Computed values

r²SCAN+rVV10 run on AsF₃MnPt₂ (P-1) finished: V/N = 16.2 A^3/atom
DFT-r2SCAN run on Cr₂GaGe (P4/nmm) finished: V/N = 15.7 A^3/atom
DFT-r2SCAN run on Nb₁₁O₅₂Tc₇ (P1) finished: V/N = 17.3 A^3/atom
r²SCAN+rVV10 run on CuIn₂LiTe₄ (P222₁) finished: V/N = 31.0 A^3/atom
r²SCAN+rVV10 run on Bi₂O₆RbV (Cc) finished: V/N = 16.9 A^3/atom
r²SCAN+rVV10 run on AuInMoS4 (P2) finished: V/N = 22.6 A^3/atom
r²SCAN+U run on Fe₂NiO₄ (C2/m) finished: V/N = 10.2 A^3/atom
DFT-r2SCAN run on CaO₅Ru₂ (Pnma) finished: V/N = 10.8 A^3/atom